Calculated properties

monoclinic CuAl (C2/m), point defect W_{Al}, the 4i Al position whose shortest interatomic distance is 2.50 Å, to Cu, lattice parameter β = 125° | RPBE + defect scattering theory (remark: not checked against measurements) | residual resistivity in the dilute limit (averaged over directions) 37.5 μΩ cm per at.%
orthorhombic Rh2Si (Pnma), point defect Cl_{i} | LAK + defect scattering theory (remark: not checked against measurements; a host atom left its site as it relaxed) | residual resistivity in the dilute limit (averaged over directions) 84.9 μΩ cm per at.%